| Formula | Space group | System | Functional | HSE06 lattice thermal conductivity κ_lat in the c direction at room temperature from the phonon Boltzmann equation [W/m-K] |
|---|---|---|---|---|
| Sc3TaO7 | Cm | temperature: 300 | HSE06 hybrid DFT | 2.03 |
| CdBe4Te5 | I-4m2 | temperature: 300 | HSE06 hybrid DFT | 5.95 |
| Ca2Tm3As3TeS | Cm | temperature: 300 | HSE06 hybrid DFT | 3.55 |
| Cs2Zn3Te4 | Ibam | temperature: 300 | HSE06 hybrid DFT | 0.35 |
| PtGeO4 | Fdd2 | temperature: 300 | HSE06 hybrid DFT | 53.66 |
| BeB2O4 | R-3 | temperature: 300, grain: 20 | HSE06 hybrid DFT | 135.43 |
| Na2BaGa2O2N2 | P42/m | temperature: 300 | HSE06 hybrid DFT | 9.95 |
| Tl8Al6Si6O24ClF | P23 | temperature: 300 | HSE06 hybrid DFT | 1.18 |